DFT results

- clean Ru(0001), reaction Hf(NMe2)4 → C8H23HfN4* + H* (by C-H scission; Hf(NMe2)4 = tetrakis(dimethylamido)hafnium) at a full inhibitor layer of butanal (bound by butanal → C4H7O* + ½ H2; 3.8 per nm²), 1.57 nm² surface unit cell: r2SCAN+rVV10 Bader charge of the reacting Ru atom at the transition state 0.01 e, Bader charge of the reacting C atom at the transition state 0.60 e, Bader charge of the reacting H atom at the transition state -0.17 e
- (1̄11)-oriented monoclinic HfO₂ after surface hydroxylation (2.3 × 10¹⁴ terminal and 2.3 × 10¹⁴ bridging OH groups/cm²), O atom (bonded to C) of intact adsorbed tricarbonyl(1,3-cyclohexadiene)ruthenium, adsorption density 0.76 nm⁻²: HSE06 ΔSCF on r2SCAN+rVV10 geometries (remark: its lab check passed, but had no case like this) core-level O 1s binding energy (from the vacuum level of the adsorbate-free surface, calibrated to one measured line) 539.15 eV, core-level O 1s binding-energy shift (relative to the substrate's own line) 3.95 eV
- low-density a-InGaZnO₄ (ρ = 5.24 g/cm³), O atom (bonded to 1 In and 2 Ga at 1.88 to 2.10 Å), quenched, defect-free, sample ID 5: LAK on r2SCAN geometries (remark: such values missed their lab check; a learned potential made the glass) quadrupole coupling C_Q of ¹⁷O 2.77 MHz
- Si(100)-(2×1) with the dangling bond of each dimer atom saturated by H, band of the symmetric C-H stretch of CH3 bonded to O (2 modes per cell) at the reacting site after the step Si-H* + Si(nPr)(OMe)3 → Si-Si(nPr)(OMe)2* + MeOH, 1.2 nm² supercell: rev-vdW-DF2 (remark: the product may have lower forms) harmonic wavenumber (intensity-weighted mean) 2886 cm-1
- clean AlAs(110), reaction Mg (adatom) + Al (top layer) → Mg (top layer) + Al (adatom) (an adatom's exchange into the top layer), 1.36 nm² cell: rev-vdW-DF2//r2SCAN+rVV10 (remark: not checked against measurements) reaction energy 0.48 eV, reaction energy (to the product, at the best site found) -0.20 eV
- β-Si₃N₄(0001) covered with OH (6.0 nm⁻²) and NH (6.0 nm⁻²), recoil ejection of Si(OH) from the surface, individual trajectory after a 22.09 eV surface-normal kick toward the vacuum on Si(OH) as a whole, linked to the slab by 3 Si–N bonds, its Si located 1.31 Å below the uppermost atom, 1.50 nm² cell at 0 K: r2SCAN molecular dynamics kinetic energy of the Si(OH) along the normal (at 5.58 fs) 19.72 eV, kinetic energy of the Si(OH) along the normal (at 11.2 fs) 15.58 eV, kinetic energy of the Si(OH) along the normal (at 17.85 fs) 11.10 eV, kinetic energy of the Si(OH) along the normal (at 26.11 fs) 7.51 eV, kinetic energy of the Si(OH) along the normal (at 35.83 fs) 5.31 eV, kinetic energy of the Si(OH) along the normal (at 47.36 fs) 4.04 eV
- amorphous In-Ga-Zn-O (In:Ga:Zn = 3:1:2), O atom (neighbours Ga at 1.85 Å (which has 5 O), Zn at 1.97 Å (4 O), Zn at 2.02 Å (4 O), In at 2.25 Å (4 O); 2.87 Å from the defect) at an O vacancy (charge 0; the missing O was bonded to 2 In and 1 Ga; nearest metals In at 1.5 Å, In at 1.6 Å, Ga at 2.9 Å, Ga at 3.1 Å and In at 3.4 Å): DFT (r2SCAN) (remark: such values missed their lab check; a learned potential made the glass; it may ionize in a larger cell; includes a lasting rearrangement of the glass) quadrupole coupling C_Q of ¹⁷O 3.26 MHz, field-gradient asymmetry η 0.68
- P–Tc pair (neutral atoms, isolated), lowest-energy state found, zero impact parameter, as a function of c.m. collision energy: scalar-relativistic MP2 (remark: not checked against measurements) distance of closest approach (at 1 eV) 1.635 Å, distance of closest approach (at 3 eV) 1.571 Å, distance of closest approach (at 10 eV) 1.440 Å, distance of closest approach (at 30 eV) 1.249 Å, distance of closest approach (at 100 eV) 1.006 Å, distance of closest approach (at 300 eV) 0.775 Å
- hydroxylated α-cristobalite SiO₂(101) (single silanols, 4.9 OH/nm²), Si atom (in C4H12N2Si; bonded to 2 N, and to O of the surface) of the adsorbed product of the step O-SiH(NMe2)2* + H → O-Si(NMe2)2* + H2 (earlier: SiH(NMe2)3 binds at O-H and loses NMe2 as HNMe2), adsorption density 0.61 nm⁻²: r2SCAN ΔSCF on r2SCAN+rVV10 geometries (remark: its lab check passed, but had no case like this; the product may have lower forms) core-level Si 2p3/2 binding energy (from the vacuum level of the adsorbate-free surface, calibrated to one measured line) 106.93 eV, core-level Si 2p3/2 binding-energy shift (relative to the substrate's own line) -1.72 eV, initial-state part of the Si 2p3/2 shift (relative to the substrate's own line) -1.04 eV, final-state (screening) part of the Si 2p3/2 shift (relative to the substrate's own line) -0.68 eV
- Si₂N₂O in Cmc2₁, H-vacancy pair (Hᵢ–V_Si), charge -3, atom: O with 1 H at 1.00 Å and 1 Si at 1.59 Å, 1.0 Å from the defect: HSE06 ΔSCF on r2SCAN geometries (remark: such values missed their lab check) core-level O 1s binding-energy shift (relative to the perfect crystal) -2.54 eV
- gaseous Ir(Me-amd)(C2H4)2⁻, doublet, anion of: (N,N'-dimethylacetamidinato)bis(ethylene)iridium: ωB97X-D3(BJ) Hirshfeld charge on the Ir atom 0.16 e, Hirshfeld charge on the N,N'-dimethylacetamidinato ligand -0.39 e, Hirshfeld charge on each ethylene ligand -0.39 e, Hirshfeld spin population on the Ir atom 0.84, Hirshfeld spin population on the N,N'-dimethylacetamidinato ligand 0.12, Hirshfeld spin population on each ethylene ligand 0.02
- clean Mo(110), inhibitor layer of 1-hexyne (bound by BuCCH → C6H9* + ½ H2), 1.54 nm² surface unit cell: r2SCAN+rVV10 (remark: this method missed its lab check on layers' densities and losses) saturation coverage (until sites run out or further molecules gain over 2.0 eV less than the first) 5.9 molecules per nm²
- clean Cu(111), C atom (bonded to H and 2 O) of intact adsorbed HCOOH, adsorption density 1.14 nm⁻²: r2SCAN+rVV10 bond length C-H 1.10 Å, shortest bond length C-O 1.22 Å, longest bond length C-O 1.31 Å, height above the adsorbate-free surface's top heavy atom 3.1 Å
- amorphous In-Ga-Zn oxide (In:Ga:Zn = 3:1:1), In atom (with a share of the trapped electrons; neighbours O at 2.08, 2.11 and 2.14 Å; nearest metal In at 2.76 Å; 1.56 Å from the defect) at an O vacancy holding one H (charge -1; as H on metal; the missing O was bonded to 2 In and 1 Zn; nearest metals In at 1.6 Å, In at 2.1 Å, In at 2.2 Å, Zn at 2.6 Å and Zn at 3.1 Å): HSE06 ΔSCF on r2SCAN geometries (remark: not checked against measurements; a learned potential made the glass; it may ionize in a larger cell; metals trap two of the electrons, and in HSE06 such forms are almost never as stable as charge +1; without the cell's charged background, about 0.2 eV higher per unit of positive charge) core-level In 3d binding-energy shift (relative to its element's mean in the defect-free film) -0.65 eV
- antipolar Pbca phase of Hf₀.₅Zr₀.₅O₂ with Zn substituted on 3.12% of the cation sites and 1.56% of the O sites vacant for charge compensation, fully relaxed, single Zr₁₆Hf₁₅ZnO₆₃ SQS: DFT-PBEsol (remark: not checked against measurements) shortest edge of the pseudocubic cell 5.004 Å, middle edge of the pseudocubic cell 5.071 Å, longest edge of the pseudocubic cell 5.227 Å
- reaction Ir(EtCp)(cod)* → Ir(cyclo[CCH2CH2CHCHCH2CH2CH])(EtCp)* + H* on Ir(111) precovered with 7.4 O per nm², 1.61 nm² cell, cod: 1,5-cyclooctadiene: harmonic transition-state theory on RPBE//rev-vdW-DF2 (remark: includes a transfer of charge that depends on the cell, and is probably overstated; may be too fast, as any rise to the separated fragments isn't counted; the reactant is unbound in this method, so this means little) log10 of the forward rate constant in s⁻¹ (200 °C) -4.7, log10 of the forward rate constant in s⁻¹ (300 °C) -1.6, log10 of the forward rate constant in s⁻¹ (400 °C) 0.6
- W in Im-3m, free-standing 0.43 nm diameter [110] nanowire, 4 atoms per repeat: DFT (r2SCAN) mean change in bond length on relaxing from the ideal cut -9.0 %, largest distance between nuclei across the wire 2.2 Å
- a 5-atom Mo cluster on bare GaN(10-10), lowest flat-lying form: r2SCAN+rVV10 shortest Mo-Mo distance within the cluster 2.19 Å, shortest distance to a surface N atom 1.97 Å, net Bader charge on the cluster 1.94 e, net Hirshfeld spin moment on the cluster 1.9 μB, adhesion energy against the free cluster frozen in this shape (positive if bound) 12.04 eV
- gas-phase reaction YCp3(NMe3) → YCp3 + NMe3: ωB97M-V//PBE0-D3(BJ) (remark: not checked against measurements) bond dissociation enthalpy at 298 K 64.2 kJ/mol, Gibbs energy of reaction at 298 K and 1 bar 12 kJ/mol, Gibbs energy of reaction at 500 K and 1 bar -23 kJ/mol, Gibbs energy of reaction at 700 K and 1 bar -56 kJ/mol
- amorphous In-Ga-Zn-O (In:Ga:Zn = 1:3:6), O atom (bonded to 1 In, 2 Ga and 1 Zn; 2.89 Å from the defect) at an O vacancy (charge 0; the missing O was bonded to 1 Ga and 2 Zn; nearest metals Zn at 1.6 Å, Ga at 1.6 Å, Zn at 2.2 Å, Zn at 2.6 Å and Ga at 3.3 Å): DFT (r2SCAN) (remark: not checked against measurements; a learned potential made the glass; with the core hole its sign may differ) initial-state O 1s binding-energy shift (relative to its element's mean in the defect-free film) 0.19 eV, initial-state O 1s binding-energy shift (relative to the same atom without the defect) -0.11 eV
- SiH₃SiH₂SiH₂* on Si-terminated C54-TiSi₂(111) precovered by Cl* at 10.3 nm⁻², 1.36 nm² surface supercell: optB88-vdW//rev-vdW-DF2 (remark: the same calculation in rev-vdW-DF2 missed its lab check on clean surfaces; the surface itself rearranges; the layer rearranges into a lower form than its reference; the layer has a lower arrangement that the search missed; may include a further rebuilding of the surface) formation energy (against SiH4(g) and H2(g)) 0.26 eV, change in adsorption energy from the clean surface (positive if weaker) 0.87 eV
- polar orthorhombic (Pca21) Hf0.5Zr0.5O2 with In on 18.8% of the cation sites and compensating vacancies on 4.69% of the O sites, stress-free, one quasi-random Hf13Zr13In6O61 cell: r2SCAN+rVV10 (remark: not checked against measurements; the polar phase is strongly distorted; a more distorted form of the stress-free polar phase is lower) lattice constant a 5.205 Å, lattice constant b 5.084 Å, lattice constant c 5.091 Å
- amorphous indium-zinc oxide (1:2 In:Zn), nearest metal to an H on metal at an O vacancy holding one H (charge +1): HSE06 ΔSCF on r2SCAN geometries (remark: not checked against measurements; a learned potential made the glass; some sites include a lasting rearrangement of the glass) scatter (1σ) of the core-level Zn 2p binding-energy shift (over 5 sites where that is Zn) 0.22 eV
- amorphous indium-zinc oxide (5:1 In:Zn), O atom (bonded to 3 In at 2.01 to 2.09 Å), quenched, defect-free, sample ID 1: HSE06 on r2SCAN geometries (remark: such values missed their lab check; a learned potential made the glass) quadrupole coupling C_Q of ¹⁷O 6.46 MHz